DFT results

According to harmonic transition-state theory on r2SCAN+rVV10//rev-vdW-DF2, the reaction Ru(C2H5)Cp(CO)2* → Ru(cyclo[CCHCHCHCH])(C2H5)(CO)2* + H* on Ru(0001) precovered with 1.9 (Cp) per nm² (1.59 nm² cell) (remark: the same calculation in rev-vdW-DF2 missed its lab check on clean surfaces' barriers; may be too fast, as any rise to the separated fragments isn't counted) has a log10 k$_{fwd}$ (s⁻¹) at 200 °C of 11.6, a log10 k$_{fwd}$ (s⁻¹) at 300 °C of 11.8, a log10 k$_{fwd}$ (s⁻¹) at 400 °C of 11.9 and a log₁₀ of the reaction probability per gas-surface collision at 300 °C, without blocking by the layer of 0.0.

According to harmonic transition-state theory on r2SCAN+rVV10//rev-vdW-DF2, the surface reaction MoO(N(CH$_3$)$_2$)(ads) → MoO(ads) + N(CH$_3$)$_2$(ads) on Mo(110) (remark: the same calculation in rev-vdW-DF2 missed its lab check on barriers; no saddle, as the path falls straight to the products) has a log10 k$_{fwd}$ (s⁻¹) at 200 °C of 7.5, a log10 k$_{fwd}$ (s⁻¹) at 300 °C of 8.4, a log10 k$_{fwd}$ (s⁻¹) at 400 °C of 9.0 and a log10 of the reverse reaction rate per site in s⁻¹ at unit coverages and 300 °C of 11.1.

According to harmonic transition-state theory on r2SCAN+rVV10//rev-vdW-DF2, the surface reaction RhCl(CO)_ads → RhCl_ads + CO_ads on Rh(111) with a Cl precoverage of 3.0 × 10¹⁴ atoms/cm² (1.01 nm² cell) (remark: the same calculation in rev-vdW-DF2 missed its lab check on clean surfaces' barriers; the saddle has no imaginary mode on a rigid slab; the slab's lower magnetic state isn't used) has a log10 k$_{fwd}$ (s⁻¹) at 200 °C of 4.6, a log10 k$_{fwd}$ (s⁻¹) at 300 °C of 5.9, a log10 k$_{fwd}$ (s⁻¹) at 400 °C of 6.9 and a log10 of the reverse reaction rate per site in s⁻¹ at unit coverages and 300 °C of 10.6.

According to harmonic transition-state theory on RPBE//rev-vdW-DF2, the reaction NH2NH* → NH2N* + H* on Ir(211) has a log10 k$_{fwd}$ (s⁻¹) at 200 °C of 3.9, a log10 k$_{fwd}$ (s⁻¹) at 300 °C of 5.7, a log10 k$_{fwd}$ (s⁻¹) at 400 °C of 6.9 and a log10 of the reverse reaction rate per site in s⁻¹ at unit coverages and 300 °C of -1.7.